K3 O8 Ta1 (space group #121) by r2SCAN+rVV10 => Wulff shape elongation 1, flatness of the equilibrium crystal habit 1.13, Wulff area fraction of the main facet family 60 %, weighted surface energy of the Wulff shape 0.49 J m-2, energy of formation for a particle 5 nanometres in size -1.563 eV atom⁻¹, sphericity (Wulff construction) 0.93